Within r²SCAN+rVV10, a t-Hf0.5Zr0.5O2 (101) slab in vacuum (P42/nmc, 5 cation layers) (Miller indices referred to a 3.6 × 3.6 × 5.2 Å cell, alternating Hf and Zr planes, 1 HF adsorbed per 45 Å² cell on each surface) (remark: not checked against measurements; sensitive to the arrangement of H) is found to have a mean length of the bonds from μ_2-OH to cations on the higher-vacuum-level face of 2.22 Å and an average Bader charge q(OH) at sites with 2 nearest-neighbour cations on the face of higher vacuum level of -0.69 e.

Within r²SCAN+rVV10, a free-standing cubic (P-43m) HfO2(111) slab with 5 cation layers (surface loading of 4 H2O for every 44 Å² of each face) (remark: not checked against measurements; the film left that phase as it relaxed, and what it became depends on the search; some molecules are loosely bound and turn easily; sensitive to the arrangement of H) is found to have an avg. bond length of OH bound to 2 cations (lower-E_vac face) of 2.25 Å, an average Bader charge q(OH) at sites with 2 nearest-neighbour cations on the face of lower vacuum level of -0.71 e, a mean Bader charge of H2O bound to no cations (at the face with the lower vacuum level) of -0.01 e, an avg. bond length of H2O bound to 1 cation (lower-E_vac face) of 2.31 Å and an average Bader charge q(H2O) at sites with 1 nearest-neighbour cation on the face of lower vacuum level of 0.01 e.

a free-standing ZrO2 slab (parent phase: polar orthorhombic Pca21, orientation: (111), cation layers: 5) (polar axis along c, 4 H2O adsorbed on each surface and 1 H⁺ transferred from the positive to the negative surface per 46 Å² cell) was studied in r²SCAN+rVV10 (remark: not checked against measurements), where its mean metal–OH distance for OH bonded to 2 metal atoms at the positive polar face equals 2.28 Å, its average Bader charge of OH coordinated to 2 cations on the positively polarized surface equals -0.71 e, its mean metal–OH distance for OH bonded to 3 metal atoms at the positive polar face equals 2.29 Å, its average Bader charge of OH coordinated to 3 cations on the positively polarized surface equals -0.69 e, its mean bond length ⟨d⟩ between H2O and its 1 cation neighbour on the face with positive bound charge equals 2.36 Å and its mean net charge from Bader analysis of H2O with 1 cation neighbour on the polarisation's positive face equals 0.01 e.